O-covered Mo(110) (2×1, 0.5 ML, threefold hollows), gain peak (mostly the umbrella of CH3 bonded to Si) in the infrared difference spectrum (after less before, reacting groups only, field normal to the surface, 20 cm-1 line width) of the step SiMe3(NMe2) → SiMe3* + NMe2*, 1.1 nm² surface cell
functional: r²SCAN+rVV10
remark: not checked against measurements; the product may have lower forms
infrared intensity per cell of a single line as high as the gain peak: 13 km/mol

clean AlN(10$\bar{1}$0) slab, gain peak (mostly the rock of CH3 bonded to N; the 3rd highest in wavenumber of 3 such) in the infrared difference spectrum (after less before, reacting groups only, field normal to the surface, 20 cm-1 line width) of the step Hf(NMe2)4 → Hf(NMe2)3* + NMe2*, 0.9 nm² surface cell
functional: r²SCAN+rVV10
remark: not checked against measurements; the product may have lower forms
infrared intensity per cell of a single line as high as the gain peak: 1.2 km/mol

Q³ α-cristobalite SiO$_{2}$(101) surface (4.9 SiOH nm⁻²), gain peak (mostly the antisymmetric deformation of CH3 bonded to N) in the infrared difference spectrum (after less before, reacting groups only, field normal to the surface, 20 cm-1 line width) of the step O-SiMe3* + SiH(NMe2)3 → O-SiH(NMe2)2* + SiMe3(NMe2) (earlier: SiMe3(NMe2) binds at O-H and loses NMe2 as HNMe2), 1.6 nm² surface cell
functional: r²SCAN+rVV10
remark: not checked against measurements; the product may have lower forms
infrared intensity per cell of a single line as high as the gain peak: 9.4 km/mol